{"formula": "GaN with 8.33% cation-site Gd doping in the layered-hexagonal (h-BN-type) phase, layers held planar", "case": "wz (0001) in-plane lattice, ε_∥ = +2%, 1 SQS, Ga44Gd4N48", "xc": "r²SCAN+rVV10", "cell volume per cation [Å³]": 23.13, "unit-cell c/a ratio": 1.487, "mean of the two in-plane normal stresses (positive in tension) [GPa]": -7.8}
{"formula": "NH2NH adsorbed on Ru(0001) precovered with 1.3 dmbd per nm²", "case": "1.59 nm² cell, dmbd: 2,3-dimethylbutadiene", "xc": "rev-vdW-DF2", "remark": "this method missed its lab check on clean surfaces", "energy of formation from NH3(g) and H2(g) [eV]": 0.28}
{"formula": "methylated amorphous SiO2 with 2.8 Si-CH3/nm² and 1.4 OH/nm² (model of SiOCH)", "case": "reaction O-H* + RuCpEt(CO)2 → O-RuEt(CO)2* + CpH (RuCpEt(CO)2 = dicarbonyl(cyclopentadienyl)(ethyl)ruthenium) at a full inhibitor layer of bis(dimethylamino)dimethylsilane (bound by SiMe2(NMe2)2 + H* → SiC4H12N* + C2H7N; 0.7 per nm²), cell footprint 1.45 nm²", "xc": "r²SCAN+rVV10", "remark": "one patch of a glass that a learned potential made; the slab may have a lower form", "TS bond length of the reacting H–C pair [Å]": 1.30, "TS bond length of the reacting Ru–O pair [Å]": 2.12, "TS bond length of the reacting O–H pair [Å]": 1.33, "d(Ru–C)_TS, shortest of 5 reacting pairs [Å]": 2.46, "r_TS(Ru–C), longest of 5 reacting contacts [Å]": 3.23}
{"formula": "pristine copper (111) substrate", "case": "C atom (bonded to 3 H and N; one of 2 alike) of intact adsorbed Me2NNH2, surface concentration Γ = 1.14 nm⁻²", "xc": "r²SCAN ΔSCF on r²SCAN+rVV10 geometries", "remark": "not checked against measurements", "initial-state part of the C 1s shift (relative to C bonded to 3 H and N in gaseous Me2NNH2, after adding the adsorbate-free surface's work function) [eV]": 1.99}
{"formula": "bare β-Si3N4(0001)", "case": "reaction InMe3 → InMe2* + Me* (dissociative adsorption), 1.50 nm² cell", "xc": "HSE06-D3(BJ)//r²SCAN+rVV10", "remark": "not checked against measurements; other bonds change too", "E(product) − E(separated reactants) [eV]": -6.14}
{"formula": "melt-quenched amorphous InGaZnO4 (quench rate 270 K/ps)", "case": "O atom (bonded to 1 In and 2 Zn; 3.41 Å from the defect) at an O vacancy holding one H (charge -1; as H on metal; the missing O was bonded to 1 In, 1 Ga and 2 Zn; nearest metals Ga at 1.9 Å, Zn at 2.4 Å, Zn at 2.5 Å, In at 2.9 Å and Ga at 3.4 Å)", "xc": "LAK on r²SCAN geometries", "remark": "such values missed their lab check; a learned potential made the glass; it may ionize in a larger cell; metals trap two of the electrons, and in HSE06 such forms are almost never as stable as charge +1", "C_Q(¹⁷O) [MHz]": 4.08}
{"formula": "gaseous SiMe3(NEtMe)", "xc": "PBE0-D3(BJ)", "dipole moment [D]": 0.25, "E_HOMO [eV]": -5.97, "calculated HOMO/LUMO gap, ΔE_H-L [eV]": 5.73, "ZPVE [kJ mol⁻¹]": 582.0, "S⦵(298 K) [J/(mol K)]": 461, "harmonic frequency of the mode with the highest IR intensity [1/cm]": 853}
{"formula": "wurtzite AlN", "sg": "P63mc", "case": "vacancy of Al next to interstitial H, charge +1, spin 3/2, about Cs symmetry, nucleus: Al with 4 N at 1.87 to 1.90 Å, 1.9 Å from the atom with the most spin, mean of 2 alike", "xc": "PBEsol on HSE06 geometries", "remark": "a state with opposed spins is lower; the ground state is unsure", "²⁷Al C_Q [MHz]": 4.40, "∫(ρ↑ − ρ↓) dV over the atom's Voronoi cell [electrons]": 0.003}
{"formula": "the reaction SiClF3* → SiClF2* + F* on Si-terminated C54-TiSi2(111)", "xc": "harmonic transition-state theory on rev-vdW-DF2", "remark": "this method missed its lab check on barriers; DFT didn't follow the whole path", "log10 of the forward rate constant in s⁻¹ at 200 °C": 3.6, "log10 of the forward rate constant in s⁻¹ at 300 °C": 5.0, "log10 of the forward rate constant in s⁻¹ at 400 °C": 6.0, "log10 of the site-normalized backward rate constant in s⁻¹ at unit coverages, 300 °C": 3.0, "log10 of the reactive sticking coefficient at 300 °C": -8.8}
{"formula": "ordered Hf0.5Zr0.5O2", "sg": "Pc", "case": "C–Mg defect pair (C_O–Mg_Hf), polar orthorhombic phase, Hf and Zr in alternate (001) planes, charge +2, on the O site with 2 Hf at 2.04 to 2.13 Å and 1 Zr at 2.17 Å, atom: Mg with 6 O at 1.91 to 2.28 Å and 1 C at 2.34 Å, part of the defect", "xc": "r²SCAN ΔSCF", "remark": "such values missed their lab check, which had only other elements; the frozen core may make Mg's shifts 10 to 20% too large", "Mg 2p XPS chemical shift vs. Mg on the Hf site (q = -2) [eV]": 0.45, "initial-state contribution to the Mg 2p core-level shift relative to substitutional Mg on the Hf site in charge state -2 [eV]": 0.57, "final-state relaxation contribution to the Mg 2p BE shift (reference: Mg on the Hf sublattice at charge -2) [eV]": -0.12}
{"formula": "gaseous Al(SiCl3)Cl2", "case": "name: dichloro(trichlorosilyl)aluminium", "xc": "binary-encounter-Bethe (BEB) theory on Hartree-Fock orbitals with an ωB97M-V threshold", "remark": "not checked against measurements", "total electron ionization cross section at 100 eV [Å²]": 18.8, "total electron ionization cross section at 200 eV [Å²]": 14.5, "total electron ionization cross section at 500 eV [Å²]": 8.26, "total electron ionization cross section at 1000 eV [Å²]": 4.94}
{"formula": "dissociation of adsorbed Ni(CH2CHCH) into Ni* and CH2CHCH* on Ni/Si-terminated NiSi(111)", "xc": "rev-vdW-DF2", "remark": "this method missed its lab check; the saddle has no imaginary mode on a rigid slab", "activation energy (E_a) relative to the adsorbed reactant state [eV]": 0.68}
{"formula": "CO* on Al/Ir-terminated IrAl(110)", "xc": "r²SCAN+rVV10//rev-vdW-DF2", "remark": "the same calculation in rev-vdW-DF2 missed its lab check on binding energies", "Gibbs adsorption energy within the harmonic approximation at 200 °C and 10 Pa [eV]": -1.24, "Gibbs adsorption energy within the harmonic approximation at 300 °C and 10 Pa [eV]": -1.01, "Gibbs adsorption energy within the harmonic approximation at 400 °C and 10 Pa [eV]": -0.78}
{"formula": "amorphous HfO2 surface with an OH density of 6.7 nm⁻²", "case": "reaction O-H* + AlMe3 → O-AlMe2* + CH4 (AlMe3 = trimethylaluminium), supercell area 1.19 nm², p_gas = 10 Pa", "xc": "transition-state theory on rev-vdW-DF2//r²SCAN+rVV10", "remark": "this method missed its lab check on sticking probabilities; one patch of a glass that a learned potential made", "E_a(from adsorbed state, 250 °C) in the Arrhenius rate law [eV]": 0.12, "log10 k_fwd (k_fwd in s⁻¹, adsorbed reactant) at 250 °C": 12.0, "log10 of the reverse rate constant in s⁻¹ at 250 °C": -6.6, "log10 γ (γ = reaction probability per collision) at 250 °C": 0.0}
{"formula": "Ta5B6", "sg": "Cmmm", "case": "r2SCAN cell and atomic positions, with b > c > a", "xc": "GGA-PBEsol", "ballistic-limit conductance per cross-sectional area, current crossing the (001) plane [×10¹⁵ S/m²]": 0.573, "ballistic-limit conductance per cross-sectional area, current crossing the (100) plane [×10¹⁵ S/m²]": 0.618, "ballistic-limit conductance per cross-sectional area, current crossing the (010) plane [×10¹⁵ S/m²]": 0.565, "ballistic-limit conductance per cross-sectional area, current crossing the (110) plane [×10¹⁵ S/m²]": 0.620, "ballistic-limit conductance per cross-sectional area, current crossing the (101) plane [×10¹⁵ S/m²]": 0.580, "ballistic-limit conductance per cross-sectional area, current crossing the (011) plane [×10¹⁵ S/m²]": 0.573}
{"formula": "bare Ir(111)", "case": "Zr atom (in C9H17N2Zr; bonded to 2 N and 5 C, and to 3 Ir of the surface) of reacted ZrCp(NMe2)3 (split into C9H17N2Zr (on Ir) and C2H6N (on Ir)), coverage 0.98 per nm²", "xc": "r²SCAN+rVV10", "remark": "other products may be lower", "smallest bonded Zr–N distance [Å]": 2.17, "maximum Zr–N bond length [Å]": 2.19, "smallest bonded Zr–C distance [Å]": 2.54, "maximum Zr–C bond length [Å]": 2.61, "length of the shortest bond from zirconium to surface iridium [Å]": 2.70, "largest Zr(adsorbate)–Ir(surface) bond distance [Å]": 2.88}
{"formula": "gaseous trimethyl(pyrrolidino)silane (SiMe3(NC4H8))", "case": "C atom (bonded to 3 H and Si; one of 3 alike), isolated molecule", "xc": "r²SCAN+rVV10", "C–H bond length [Å]": 1.09, "C–Si bond length [Å]": 1.87}
{"formula": "otherwise clean GaN(10-10)", "case": "band of the bend of NH bonded to three Ga (2 modes per cell) at the reacting site before the step H* + H* → H2(g) (at two bonded surface atoms (Ga-H and N-H)), cell covering 1.3 square nanometres", "xc": "GGA-PBEsol", "remark": "not checked against measurements", "infrared intensity per cell for polarization perpendicular to the surface [km/mol]": 5.6}
{"formula": "Al3Ti", "sg": "I4/mmm", "case": "freestanding [100]-oriented nanowire, 0.46 nm in diameter,, D022 structure, 4 atoms per repeat, as Al3Ti", "xc": "PBEsol on rescaled r²SCAN geometries", "remark": "functionals differ widely on its moments", "density of states at the Fermi level [states/(eV atom)]": 1.27}
{"formula": "Si", "case": "Pt at an interstitial site, ground-state structure at each charge state q", "xc": "DD-r²SCAN", "(+/0) CTL above the VBM [eV]": 0.03, "pressure dependence of the (+1/0) level above E_V, d(E_T − E_V)/dP [meV/GPa]": -6, "linear pressure coefficient of E_CBM − ε(+1/0) [meV/GPa]": -11}
{"formula": "interstitial H in amorphous Ga-Zn oxide (Ga:Zn = 2:1)", "case": "168-atom sample no. 2, Fermi level at the conduction band minimum, against ½H2", "xc": "HSE06 (relaxed in HSE06)", "remark": "a learned potential made the glass; not checked against measurements; includes a lasting rearrangement of the glass", "formation energy of a hydroxyl with two nearby trapped electrons at the most stable site in charge state -1 [eV]": -0.64}
{"formula": "monoclinic β-Ga2O3 (C2/m) with 1.67% of the Ga atoms replaced by Ge (6.3×10²⁰ cm⁻³)", "case": "periodic array of neutral dopants, site beside 4 O, at the undoped r2SCAN lattice, site symmetry m", "xc": "r²SCAN", "remark": "not checked against measurements; another form is close in energy, and other methods may prefer it", "mean radius R_1 of the first coordination shell of Ge [Å]": 1.775, "length of the shortest bond to germanium [Å]": 1.765, "longest first-neighbour distance around the germanium atom [Å]": 1.786, "displacement of the Ge atom from its ideal lattice site [Å]": 0.01, "average nearest-neighbor distance of the replaced atom in the undoped crystal [Å]": 1.847, "average relative lattice constant change expected on relaxing the supercell [%]": 0.120}
{"formula": "amorphous oxide of In and Zn in the atomic ratio 5:1", "case": "O atom (bonded to 3 In and 1 Zn; 2.57 Å from the defect) at an O vacancy (charge +2; the missing O was bonded to 4 In and 1 Zn; nearest metals Zn at 2.2 Å, In at 2.5 Å, In at 2.6 Å, In at 2.7 Å and In at 2.8 Å)", "xc": "HSE06 on r²SCAN geometries", "remark": "such values missed their lab check; a learned potential made the glass; the sign means little, as η is near 1", "C_Q(¹⁷O) [MHz]": -1.85}
{"formula": "amorphous In-Ga-Zn oxide (In:Ga:Zn = 4:2:3)", "case": "In atom (bonded to 4 O; 3.37 Å from the defect) at an O vacancy (charge 0; the missing O was bonded to 2 In and 2 Zn; nearest metals In at 1.7 Å, In at 2.2 Å, Zn at 2.2 Å, Zn at 2.6 Å and In at 3.4 Å)", "xc": "r²SCAN", "remark": "such values missed their lab check, which had only other elements; a learned potential made the glass", "nuclear quadrupole interaction constant C_Q(¹¹⁵In) [MHz]": -326, "electric-field-gradient (EFG) asymmetry η": 0.46}
{"formula": "gaseous Ru(CO)4(PF3)", "case": "name: tetracarbonyl(trifluorophosphine)ruthenium", "xc": "ωB97X-D3(BJ)", "zero-point vibrational energy (ZPVE) [eV]": 1.209}
{"formula": "F_O defect in a-In-Ga-Zn-O with a cation ratio of In:Ga:Zn = 2:1:3", "case": "Fermi level at the CB minimum, reservoirs ½F2 and ½O2", "xc": "DD-PBE0", "remark": "a learned potential made the glass; not checked against measurements", "standard deviation of the formation energy over sites, charge state +1 [eV]": 0.48}
{"formula": "baddeleyite (ZrO2)", "case": "Ti at an interstitial site", "xc": "r²SCAN", "d_min(Ti–O), q = +3 [Å]": 1.93, "d_min(Ti–O), q = +2 [Å]": 1.92, "d_min(Ti–O), q = +1 [Å]": 2.01, "d_min(Ti–O), q = -1 [Å]": 2.03, "d_min(Ti–O), q = -2 [Å]": 2.04}
{"formula": "RuAl", "sg": "Pm-3m", "case": "self-supporting film (orientation (110), thickness 0.63 nm), 3 atomic layers thick, top surface covered by an ordered chlorine overlayer at 7.9 atoms nm⁻²", "xc": "PBEsol on rescaled r²SCAN geometries", "remark": "functionals differ widely on its moments", "largest atomic moment, m_max [Bohr magnetons]": 0.00}
{"formula": "gas-phase ion-pair dissociation e⁻ + TeOBr2 → TeBr2⁺ + O⁻ + e⁻", "xc": "r²SCAN-D4//ωB97X-D3(BJ)", "remark": "not checked against measurements", "thermochemical threshold at 0 K [eV]": 10.72}
{"formula": "MoO2(acac) adsorbed on Mo(321)", "case": "acac: acetylacetonate", "xc": "rev-vdW-DF2", "shortest bond from adsorbate Mo to surface Mo [Å]": 2.63, "nearest-neighbour C_ads–Mo_surf distance [Å]": 2.27, "nearest-neighbour O_ads–Mo_surf distance [Å]": 1.99, "nearest-neighbour H_ads–Mo_surf distance [Å]": 2.08, "d_max(C-C) within the adsorbate [Å]": 1.51, "length of the longest Mo-O bond within the adsorbed species [Å]": 2.15}
{"formula": "an extra Cu atom in hydrogenated amorphous silicon carbonitride (SiCN:H) with 39% H", "case": "charge +1, Fermi level at mid-gap, mean over cells' lowest sites", "xc": "r²SCAN+rVV10 on r²SCAN geometries", "remark": "not checked against measurements; the glass is a bond-switching model; the glass settled further in some cells", "insertion energy relative to bulk Cu [eV]": 1.98, "solution energy relative to a free copper atom [eV]": -2.15}
{"formula": "gas-phase ligand exchange Cu(Me-amd) + Zn(C2H5)2 → Cu(C2H5) + Zn(Me-amd)(C2H5)", "case": "Me-amd: N,N'-dimethylacetamidinate", "xc": "r²SCAN-D4//ωB97X-D3(BJ)", "remark": "not checked against measurements", "reaction enthalpy ΔH_r (298 K) [kJ mol⁻¹]": -44.6}